{"compound": "NiZnAl4", "space_group": "Fddd", "system": "Fe_Al, substitution level 1/16", "method": "r2SCAN", "substitution energy [eV]": 1.34}
{"compound": "In4NAs3", "space_group": "P-4m2", "system": "Si_N, substitution level 1/4", "method": "SOGGA", "remark": "doubtful: it includes the strain energy of another functional's geometry", "substitution energy [eV]": 0.10}
{"compound": "PtAu2", "space_group": "I4/mmm", "system": "neutral Pt vacancy, 27-atom cell", "method": "r2SCAN+SOC", "DOS within ~0.4 eV of E_F [states/eV per atom]": 0.497}
{"compound": "In2Al5GaTeSe3S4", "space_group": "Cm", "method": "HSE06+D3", "In2Al5GaTe4S4–In2Al5GaSe4S4 mixing energy (Cm endmembers as reference) [meV per atom]": -0.193}
{"compound": "ScOBr", "space_group": "Pmmn", "system": "sheet, 2 layers", "method": "r2SCAN+D3(BJ)-ATM", "hole effective mass (harmonic mean over directions) [m_e]": 1.137}
{"compound": "MgAu4Zn2Al(10-10) slab", "space_group": "R-3m", "system": "5.2-Å-thick slab", "method": "r2SCAN", "specific surface energy [J/m^2]": 0.67}
{"compound": "MgZn3La4Sn4", "space_group": "C2/m", "method": "r2SCAN+SOC", "V/N [Å^3/atom]": 27.1}
{"compound": "Sc2Cu4Ni2Ge", "space_group": "C2/m", "method": "r2SCAN", "computed band gap [eV]": 0.00}
{"compound": "ScInN2", "space_group": "P3m1", "method": "PBEsol", "C13 [GPa]": 114.9, "C33 [GPa]": 112.8, "C44 [GPa]": 60.45, "ν_H": 0.352, "longitudinal acoustic velocity (polycrystalline average) [km/s]": 5.866, "v_t (polycrystal) [km/s]": 2.801}
{"compound": "Pd2AuCu9", "space_group": "P4/mmm", "method": "HSE06", "DOS within ~0.4 eV of E_F [states/eV per atom]": 0.203}
{"compound": "Sr2CaAu", "space_group": "Pnma", "system": "(010) surface, 10.3 Å film", "method": "HSE06", "remark": "doubtful: it includes the strain energy of another functional's geometry", "specific surface energy [J/m^2]": 0.41}
{"compound": "InSb3S2Te4", "space_group": "P1", "system": "S_Te^0 (next to 1 S, 3 Sb and 2 Te), relative to the pure elements, supercell of 30 atoms", "method": "r2SCAN+D3(BJ)", "E_form [eV]": -0.23}
{"compound": "Ti6FeGe2", "space_group": "P-62m", "system": "Fe_Ge^0, relative to the pure elements, supercell of 27 atoms", "method": "PBEsol", "E_form [eV]": 2.21}
{"compound": "Sc3Co2Zn", "space_group": "P4/mmm", "method": "r2SCAN", "remark": "doubtful: it includes the strain energy of another functional's geometry", "formation energy per atom [eV per atom]": -0.31}
{"compound": "RhAl8(110) slab", "space_group": "I4/mmm", "system": "11.9-Å-thick slab", "method": "PBEsol", "specific surface energy [J/m^2]": 1.16}
{"compound": "Sc2Ga3AlN6", "space_group": "C2/m", "system": "P_N (next to 2 Al, 1 Ga and 3 Sc), substitution level 1/18", "method": "HSE06", "remark": "doubtful: it includes the strain energy of another functional's geometry", "substitution energy [eV]": 3.91}
{"compound": "rock-salt titanium(IV) carbide", "system": "F_C, substitution level 1/27", "method": "HSE06", "DOS within ~0.4 eV of E_F [states/eV per atom]": 0.144}
{"compound": "Sr2NiCuP2", "space_group": "P-6m2", "system": "(11-20) surface, 4.0 Å film", "method": "HSE06", "remark": "doubtful: it includes the strain energy of another functional's geometry", "specific surface energy [J/m^2]": 0.92}
{"compound": "Rb2YScS4", "system": "(11-20) slab, t ≈ 8 Å, outermost Rb atoms replaced with Cs", "method": "PBEsol", "computed band gap [eV]": 2.14}
{"compound": "full-Heusler FeCo2Ge", "system": "Mg_Co, x_Mg = 12.5%", "method": "LDA", "DOS within ~0.4 eV of E_F [states/eV per atom]": 1.189, "spin polarization near the Fermi level [%]": -62.26, "net spin magnetization integrated over the cell [μ_B]": 18.19, "largest local spin magnetic moment μ_spin [μ_B]": 2.514}
{"compound": "NbSn2S6", "space_group": "R-3", "system": "2D slab, 1-layer", "method": "r2SCAN", "remark": "doubtful: it includes the strain energy of another functional's geometry", "formation energy per atom [eV per atom]": -0.67}
{"compound": "magnesium carbodiimide", "space_group": "R-3m", "system": "Ge_Mg, substitution level 1/13", "method": "HSE06", "computed largest gap near E_F [eV]": 4.193, "computed gap between the highest occupied and lowest unoccupied levels [eV]": 4.193}
{"compound": "YInSe3(11-20) slab", "space_group": "R3c", "system": "3.5-Å-thick slab", "method": "vdW-DF-C09", "electron affinity [eV]": 3.69}
{"compound": "SiTe2", "system": "neutral Si vacancy in a sheet, 24-atom cell", "method": "HSE06", "electron affinity [eV]": 3.55}